Calculated properties

1. CoAg in P-6m2: SevenNet-l3i5 (machine-learned potential) elastic stiffness constant C<sub>44</sub> 33.92 GPa
2. (1 0 0)-oriented CdHgZnTe<sub>3</sub> surface in Imm2, no. 44, 4.5 Å film: HSE06@PBE calculated E<sub>g</sub>^dir 2.325 eV
3. (11-20)-oriented Al<sub>2</sub>CS surface in R3m, no. 160, 3.5 Å film: HSE06@PBE calculated E<sub>g</sub>^dir 2.706 eV
4. (1 1 0)-oriented CuAu-type NaBi surface, 9.7 Å film: GGA-PBE vacuum work function 3.1 eV
5. (11-20)-oriented YLuO<sub>3</sub> surface in P3m1, no. 156, 7.2 Å film: HSE06@PBE calculated band-gap energy 4.4 eV
6. Mo<sub>2</sub>WO<sub>9</sub> in P-3m1, no. 164: GGA-PBEsol maximum phonon frequency at Γ (simulation cell) 1012 cm-1
7. orthorhombic MgGeN2 in Pna21, (010) surface, 16.6 Å film: GGA-PBEsol average nearest-neighbor distance 1.893 Å, slab thickness between the outermost nuclei 15.21 Å, separation of the closest pair of atoms 1.748 Å
8. Re<sub>3</sub>Al in Cmcm, no. 63, point defect Ga<sub>Al</sub>, 1 in 6: LAK (remark: doubtful: it includes the strain energy of another functional's geometry) substitutional energy 0.4 eV
9. (0 1 0)-oriented PbSn<sub>3</sub>O<sub>8</sub> surface in Cmmm, no. 65, 10.3 Å film: r2SCAN+D3(BJ) electron affinity χ 7.0 eV
10. (0 0 1)-oriented CoNiSi<sub>2</sub> surface in P2<sub>1</sub>, no. 4, 8.9 Å film: GGA-PBE average nearest-neighbor distance 2.313 Å, slab thickness between the outermost nuclei 7.438 Å, separation of the closest pair of atoms 2.289 Å
11. AgCuI<sub>2</sub> in P2<sub>1</sub>/m, no. 11, two-dimensional structure, 1 layer: HSEsol ionization energy 6.0 eV
12. (11-20)-oriented NaInF<sub>4</sub> surface in R-3m, no. 166, 3.9 Å film: DFT-LDA electron affinity χ 4.2 eV
13. Li<sub>5</sub>CuCl<sub>6</sub> in P3m1, no. 156, neutral point defect V<sub>Li</sub> (site 3 of 5), 36-atom cell: GGA-PBE calculated largest eigenvalue gap in the neighborhood of the Fermi level 2.581 eV, calculated gap between the highest occupied and lowest unoccupied levels 0.000 eV
14. (1 0 0)-oriented SiSn surface in Imm2, no. 44, 6.3 Å film, hydrogen-capped: r²SCAN ionization energy 4.8 eV
15. Co<sub>3</sub>Ni<sub>3</sub>Sb<sub>2</sub> in P4mm, no. 99: GGA-PBE near-Fermi-level density of states (DOS, window half-width ≈ 0.4 eV) 0.863 states/eV per atom, largest atomic spin magnetic moment 0.528 μB
16. In<sub>2</sub>AsSb in P3m1, no. 156: MACE-MPA-0 (machine-learned potential) average volume per atom 33 Å³/atom